DFT results

PBE0-D3(BJ)//ωB97X-D3(BJ) run on dissociation of an isolated HNCO molecule into HNC and O⁻ upon capture of a free electron, parent molecule: isocyanic acid (remark: not checked against measurements) finished: 0 K thermochemical limit for the reaction = 4.63 eV
PBE0-D3(BJ)//ωB97X-D3(BJ) run on the gas-phase dissociative ionization e⁻ + SiMe2(SH) → SiMe(SH) + CH3⁺ + 2 e⁻ (remark: not checked against measurements) finished: 0 K thermochemical limit for the reaction = 12.33 eV
B2GP-PLYP-D3(BJ)//ωB97X-D3(BJ) run on gas-phase dissociative ionization e⁻ + AlMe(nBu) → Al(nBu)⁺ + CH3 + 2 e⁻ (remark: not checked against measurements) finished: 0 K thermochemical limit for the reaction = 9.01 eV
PBE0-D3(BJ)//ωB97X-D3(BJ) run on gas-phase dissociative electron attachment e⁻ + CH3CO → CH2=C=O⁻ + H, parent molecule: acetyl radical (remark: not checked against measurements) finished: 0 K thermochemical limit for the reaction = 2.01 eV
PBE0-D3(BJ)//ωB97X-D3(BJ) run on Br⁻ formation from gaseous CrO₂Br by electron-induced ion-pair dissociation, leaving CrO₂⁺ (remark: not checked against measurements) finished: 0 K thermochemical limit for the reaction = 9.57 eV
B2GP-PLYP-D3(BJ)//ωB97X-D3(BJ) run on dissociative attachment process e + IF₇ → F + IF₆⁻ in the gas phase (remark: not checked against measurements) finished: 0 K thermochemical limit for the reaction = -3.89 eV
r2SCAN-D4//ωB97X-D3(BJ) run on reaction CHBr(g) + e⁻ → CBr⁺(g) + H(g) + 2e⁻ (remark: a ground state's spin is unsure) finished: 0 K thermochemical limit for the reaction = 12.35 eV
r2SCAN-D4//ωB97X-D3(BJ) run on gas-phase dissociative electron attachment e⁻ + Bi(vinyl) → Bi⁻ + C2H3 (remark: not checked against measurements) finished: 0 K thermochemical limit for the reaction = 0.93 eV
PBE0-D3(BJ)//ωB97X-D3(BJ) run on the gas-phase ion-pair formation e⁻ + Si(vinyl)Cl2 → SiCl2⁻ + C2H3⁺ + e⁻ (remark: not checked against measurements) finished: 0 K thermochemical limit for the reaction = 9.90 eV
PBE0-D3(BJ)//ωB97X-D3(BJ) run on gas-phase dissociative electron attachment e⁻ + ZrCl3(NHMe) → ZrCl2(NHMe) + Cl⁻ (remark: not checked against measurements) finished: 0 K thermochemical limit for the reaction = 1.43 eV
r2SCAN-D4//ωB97X-D3(BJ) run on the gas-phase dissociative ionization e⁻ + CH2SH → HSCH + H⁺ + 2 e⁻, parent molecule: sulfanylmethyl radical (remark: not checked against measurements) finished: 0 K thermochemical limit for the reaction = 17.53 eV
CCSD(T)//ωB97X-D3(BJ) run on gas-phase dissociative ionization e⁻ + Cp → C5H4⁺ (SMILES [C]1C=CC=C1) + H + 2 e⁻, parent molecule: cyclopentadienyl radical (remark: not checked against measurements) finished: 0 K thermochemical limit for the reaction = 13.45 eV
r2SCAN-D4//ωB97X-D3(BJ) run on gas-phase dissociative electron attachment e⁻ + AlH(OtBu) → Al(OtBu) + H⁻ (remark: not checked against measurements) finished: 0 K thermochemical limit for the reaction = 0.98 eV
B2GP-PLYP-D3(BJ)//ωB97X-D3(BJ) run on gas-phase dissociative electron attachment e⁻ + SbH2(NMe2) → SbH(NMe2) + H⁻ (remark: not checked against measurements) finished: 0 K thermochemical limit for the reaction = 2.04 eV
ωB97M-V//ωB97X-D3(BJ) run on gas-phase dissociative ionization e⁻ + Mo(NtBu)H2 → MoH2⁺ (rearranged) + NtBu + 2 e⁻ (remark: not checked against measurements; unsure, as CCSD(T) disagrees) finished: 0 K thermochemical limit for the reaction = 11.38 eV
r2SCAN-D4//ωB97X-D3(BJ) run on dissociation of an isolated InH₃ molecule into InH₂ and H⁻ upon capture of a free electron (remark: not checked against measurements) finished: 0 K thermochemical limit for the reaction = 2.25 eV